Computed values

a 4-layer stack of WS2 in AbA BcB CbC BcB stacking, sites lettered from the bottom, anions in capitals by DFT-LDA (remark: not checked against measurements) -> mean electrostatic potential at layer 2's atoms minus layer 1's (from the bottom) -66.5 mV, mean electrostatic potential at layer 3's atoms minus layer 2's (from the bottom) -1.1 mV, mean electrostatic potential at layer 4's atoms minus layer 3's (from the bottom) -11.9 mV
5-layer stack of MoS2 in AbA BcB CaC BcB AbA stacking, sites lettered from the bottom, anions in capitals by HSE06 on r²SCAN+rVV10 geometries (remark: not checked against measurements) -> mean electrostatic potential at layer 2's atoms minus layer 1's (from the bottom) -43.3 mV, mean electrostatic potential at layer 3's atoms minus layer 2's (from the bottom) -50.4 mV, mean electrostatic potential at layer 4's atoms minus layer 3's (from the bottom) 50.4 mV, mean electrostatic potential at layer 5's atoms minus layer 4's (from the bottom) 43.3 mV
stack of α-In2Se3 (fourfold side down), α-In2Se3 (fourfold side up) and α-In2Se3 (fourfold side down) (bottom to top) in AbBcA BaCcB CaAbC stacking, sites lettered from the bottom, anions in capitals by DFT-LDA (remark: not checked against measurements) -> mean electrostatic potential at layer 2's atoms minus layer 1's (from the bottom) 43.8 mV, mean electrostatic potential at layer 3's atoms minus layer 2's (from the bottom) -39.3 mV
5-layer stack of WSe2 in AbA BcB CbC BcB CbC stacking, sites lettered from the bottom, anions in capitals by DFT-LDA (remark: not checked against measurements) -> mean electrostatic potential at layer 2's atoms minus layer 1's (from the bottom) -50.7 mV, mean electrostatic potential at layer 3's atoms minus layer 2's (from the bottom) -1.5 mV, mean electrostatic potential at layer 4's atoms minus layer 3's (from the bottom) 0.1 mV, mean electrostatic potential at layer 5's atoms minus layer 4's (from the bottom) -13.1 mV
4-layer stack of H-MoTe2 in AbA BcB CaC AbA stacking, sites lettered from the bottom, anions in capitals by optB86b-vdW (remark: not checked against measurements) -> mean electrostatic potential at layer 2's atoms minus layer 1's (from the bottom) -46.6 mV, mean electrostatic potential at layer 3's atoms minus layer 2's (from the bottom) -57.2 mV, mean electrostatic potential at layer 4's atoms minus layer 3's (from the bottom) -63.8 mV
5-layer stack of BN in Ab Ba Ac Cb Bc stacking, sites lettered from the bottom, anions in capitals by DFT-LDA (remark: not checked against measurements) -> mean electrostatic potential at layer 2's atoms minus layer 1's (from the bottom) 19.6 mV, mean electrostatic potential at layer 3's atoms minus layer 2's (from the bottom) 145.4 mV, mean electrostatic potential at layer 4's atoms minus layer 3's (from the bottom) 145.3 mV, mean electrostatic potential at layer 5's atoms minus layer 4's (from the bottom) -12.8 mV
a stack of α-In2Se3-type In2S3 (fourfold side up), α-In2Se3-type In2S3 (fourfold side down) and α-In2Se3-type In2S3 (fourfold side up) (bottom to top) in AcBbA BcCaB CbAaC stacking, sites lettered from the bottom, anions in capitals by optB86b-vdW (remark: not checked against measurements) -> mean electrostatic potential at layer 2's atoms minus layer 1's (from the bottom) 25.0 mV, mean electrostatic potential at layer 3's atoms minus layer 2's (from the bottom) 3.2 mV
AbA BcB CaC AbA BcB CaC AbA BcB-stacked 8-layer MoSe$_{2}$, sites lettered from the bottom, anions in capitals by rev-vdW-DF2 (remark: not checked against measurements) -> mean electrostatic potential at layer 2's atoms minus layer 1's (from the bottom) -43.8 mV, mean electrostatic potential at layer 3's atoms minus layer 2's (from the bottom) -55.1 mV, mean electrostatic potential at layer 4's atoms minus layer 3's (from the bottom) -55.0 mV, mean electrostatic potential at layer 5's atoms minus layer 4's (from the bottom) -54.8 mV, mean electrostatic potential at layer 6's atoms minus layer 5's (from the bottom) -54.9 mV, mean electrostatic potential at layer 7's atoms minus layer 6's (from the bottom) -55.1 mV
a 3-layer stack of GaS in AbbA BccB CaaC stacking, sites lettered from the bottom, anions in capitals by rev-vdW-DF2 with spin-orbit coupling (remark: not checked against measurements) -> mean electrostatic potential at layer 2's atoms minus layer 1's (from the bottom) -9.6 mV, mean electrostatic potential at layer 3's atoms minus layer 2's (from the bottom) -22.9 mV
4-layer stack of InSe in AbbA BccB CaaC AccA stacking, sites lettered from the bottom, anions in capitals by HSE06 on r²SCAN+rVV10 geometries (remark: not checked against measurements) -> mean electrostatic potential at layer 2's atoms minus layer 1's (from the bottom) 13.7 mV, mean electrostatic potential at layer 3's atoms minus layer 2's (from the bottom) -0.1 mV, mean electrostatic potential at layer 4's atoms minus layer 3's (from the bottom) -13.2 mV
4-layer stack of GaSe in AbbA BccB CaaC AbbA stacking, sites lettered from the bottom, anions in capitals by HSE06 on r²SCAN+rVV10 geometries (remark: not checked against measurements) -> mean electrostatic potential at layer 2's atoms minus layer 1's (from the bottom) -7.4 mV, mean electrostatic potential at layer 3's atoms minus layer 2's (from the bottom) -15.6 mV, mean electrostatic potential at layer 4's atoms minus layer 3's (from the bottom) -23.8 mV